Simulation summary

* antipolar o-ZrO2 (Pbca) with 3.12% Sr cation substitution compensated by 1.56% vacancies on the O sublattice, lattice-matched to the polar phase's (111) plane under +3% biaxial strain, own minimum-energy orientation, cation disorder from a single Zr31SrO63 SQS: r²SCAN+rVV10 effective number of nearest neighbors of Sr 6.7, average bond length of Sr 2.503 Å, effective number of nearest neighbors of Zr 6.6, average bond length of Zr 2.160 Å, effective number of nearest neighbors of O 3.3, average bond length of O 2.161 Å
* P21/c HfO2 with 3.12% of the cations replaced by Sr, charge-balanced by O vacancies at 1.56% site concentration, lattice-matched to the polar phase's (111) plane under +3% biaxial strain, own minimum-energy orientation, cation disorder from a single Hf31SrO63 SQS: r²SCAN+rVV10 effective number of nearest neighbors of Sr 5.8, average bond length of Sr 2.412 Å, effective number of nearest neighbors of Hf 6.6, average bond length of Hf 2.126 Å, effective number of nearest neighbors of O 3.3, average bond length of O 2.126 Å